Nb3Ag2 (I4/mmm) was studied in r2SCAN, where its reflectivity (450 nm) equals 59 %, its reflectivity (550 nm) equals 57 %, its reflectivity (633 nm) equals 59 % and its reflectivity (650 nm) equals 59 %.
CsRbPbS2 (C2/m) was studied in r2SCAN+rVV10, where its V/N equals 41.0 A^3/atom.